First-principles data

Q: What does r²SCAN give for Mn4Cu(105) (space group I4/mmm)?
A: The surface energy is 1.7 J/m2.

Task: estimate the r²SCAN result for BaLu2Se4(100) (space group Pnma).
Answer: surface energy 0.6 J/m2

Q: What does r²SCAN give for Sr5Ti3Si16N28(110) (space group P-43m)?
A: The surface energy is 1.5 J/m2.

Q: What does r²SCAN give for ScGaAl2O6(100) (space group Pna21)?
A: The surface energy is 1.8 J/m2.

Q: What does r²SCAN give for WReC2(10-11) (space group P63/mmc)?
A: The surface energy is 3.5 J/m2.

Q: What does r²SCAN give for Ti3MnFe2N(111) (space group F-43m)?
A: The surface energy is 2.0 J/m2.

Task: estimate the r²SCAN result for the (100) surface of ZrO2 (space group P4/nmm).
Answer: surface energy 0.5 J/m2
Measurements on ZrO2 (monoclinic, P21/c) find a mean surface energy of 1.9 J/m² (surface enthalpy, derived from experimental data).

Task: estimate the GGA-PBEsol result for orthorhombic CaNbO3(110).
Answer: surface energy 1.3 J/m2

Q: What does r²SCAN give for the (100) surface of Li3WO4(OH) (space group P-1)?
A: The surface energy is 0.5 J/m2.

Task: estimate the r²SCAN result for Co5Ni2(421) (space group C2/m).
Answer: surface energy 2.6 J/m2

Q: What does r²SCAN give for Ag2NbSbO6(101) (space group C2/m)?
A: The surface energy is 0.8 J/m2.

Q: What does r²SCAN give for TiCr3Al2(10-11) (space group P-3m1)?
A: The surface energy is 1.9 J/m2.

Q: What does r²SCAN give for Na2Mg3Pb2(001) (space group P-42c)?
A: The surface energy is 0.4 J/m2.

Task: estimate the r²SCAN result for TiCrSn4(011) (space group F222).
Answer: surface energy 0.7 J/m2

Q: What does r²SCAN give for Li6BeI8(210) (space group Fm-3m) (remark: perhaps lowered by a distortion)?
A: The surface energy is 0.1 J/m2.

Task: estimate the r²SCAN result for MnFe2IrB2(114) (space group I41md).
Answer: surface energy 2.4 J/m2